Calculated properties

- Cs2HfGe2O6 (R-3m, No. 166): r2SCAN+rVV10 calculated density 6.38 g/cm^3, formation energy with respect to competing phases 11 meV atom⁻¹, cohesive energy 5.43 eV per atom
- (01-11) GeSiBr surface (P-3m1, No. 164): r2SCAN+rVV10 (remark: may be polar) surface formation energy 0.79 J m⁻²
- Na3Li2Ge3 (P63/mcm, No. 193): r²SCAN average volume per atom 20.4 A^3/atom
- CsCuTeSe3 (P213): HSE06 theoretical Eg^dir 2.27 eV, theoretical band gap including spin-orbit coupling 2.16 eV
- AlSbO4 (P-421m, No. 113): HSE06 theoretical Eg^dir 1.68 eV, calculated density 5.79 g/cm^3, formation energy with respect to competing phases 37 meV atom⁻¹
- WMoSe2S2 (P-6m2, No. 187), carriers: holes: PBEsol, with HSE06's band energies acoustic scattering fraction of the p-type resistivity ρac/ρ (nearest 5%) 10 %, hole DOS effective mass from the HSE06 band structure 0.85 m0
- MgCo2O4 (P4122, No. 91): r²SCAN magnetization M 0.00 μB per atom
- YIr (Cmcm): r²SCAN root-mean-square band velocity at EF 3.86 10⁵ m/s, unscreened plasma frequency along a 1.53 eV, plasma frequency along the b axis 1.69 eV, plasma frequency along the c axis 2.70 eV
- TlLa2TaMo2O12 (P-1, No. 2), temperature: 300: r²SCAN κL,c(300 K) from DFT (r2SCAN) + phonon BTE 0.58 W/(m·K)
- CaSnTe2 (P4/nmm, No. 129), temperature: 300, bands: hse06, carriers: holes, doping: 19: strained cells' stresses (r2SCAN+rVV10) longitudinal (P-wave) modulus fed into AMSET 81 GPa
- Zr5Si4 (P41212), (211) surface: r²SCAN surface formation energy 2.03 J m⁻²
- CuAlSi2As4 (I-4), temperature: 300, grain: 1000: Boltzmann equation in the hybrid HSE06 average κL at 300 K (HSE06, BTE) 29.04 W/(m·K), HSE06-BTE phonon thermal conductivity at 300 K, minimised over all directions 27.76 W/(m·K), κL,max/κL,min at 300 K (HSE06, BTE) 1.07, HSE06-BTE average phonon linewidth normalized by frequency at 300 K 0.51 %, ratio of coherences' conductivity κC to total lattice thermal conductivity at 300 K (Boltzmann equation, HSE06) 0.35 %, direction-averaged κL for 1000 nm grains at 300 K from the HSE06 phonon BTE 19.69 W/(m·K)
- Ti7O9N2 (C2/m, No. 12): r²SCAN average volume per atom 10.6 A^3/atom
- YSb3Se6 (Pmn21, No. 31): r²SCAN G-modulus 9 GPa, tensile modulus 24 GPa
- alpha-RuP4 (P21/c): G0W0@r2SCAN, with spin-orbit coupling where it matters, averaged at 300 K, over all directions G₀W₀ mean hole effective mass mh* 0.75 m0
- (111) Li7MgCu4Ge3Si surface (P-43m, No. 215): r2SCAN+rVV10 surface formation energy 0.99 J m⁻²
- rhombohedral V2O3, element: V: PBEsol+U+V average linear-response Hubbard U 6.08 eV, mean extended Hubbard parameter V for metal–ligand pairs (linear response) 1.12 eV, d-state share of the valence band edge calculated with PBEsol+U+V 50 %
- Rb3CuO2F2 (Immm): r2SCAN+rVV10 heat of formation -2.01 eV per atom
- GaSbO4 (I41md, No. 109), temperature: 300: Boltzmann equation in r2SCAN isotropic average of the lattice thermal conductivity tensor at 300 K (Boltzmann transport, r2SCAN meta-GGA) 24.79 W/(m·K), worst-direction phonon thermal conductivity kph at 300 K (Boltzmann transport, r2SCAN) 23.28 W/(m·K), anisotropy factor κ_lat(max)/κ_lat(min) at T = 300 K from the BTE with the r2SCAN meta-GGA 1.20, average phonon linewidth-to-frequency ratio at 300 K from the Boltzmann transport equation with r2SCAN 1.04 %, coherence fraction κC/(κP + κC) at 300 K from r2SCAN BTE calculations 2.16 %
- Y6MgNi2 (Immm, No. 71): r²SCAN heat of formation -0.19 eV per atom
- inverse trirutile Cr2MoO6: r2SCAN+U heat of formation -2.17 eV per atom
- delafossite AgInO2 (R-3m): PBEsol, with the gap widened to HSE06's ε∞ (scissor-corrected to the HSE06 gap) 4.9, total (electronic + ionic) dielectric constant with the gap shifted to that of HSE06 8.4
- Sc5Ta2B12 (R-3m, No. 166): r²SCAN magnetization M 0.00 μB per atom
- MgAl2SiN4 (Pmn21, No. 31): r²SCAN position of the strongest Raman peak above 50 cm⁻¹ 592 1/cm, differential Raman cross-section per unit volume of the most intense peak above 50 cm⁻¹ 9.5 10⁻⁹ per cm and steradian, total Raman efficiency S_tot for shifts above 50 cm⁻¹ without LO lines 77.4 10⁻⁹ per cm and steradian, fraction of the total integrated Raman intensity in the strongest peak 12 %, highest Γ-point phonon frequency without LO–TO splitting 889 1/cm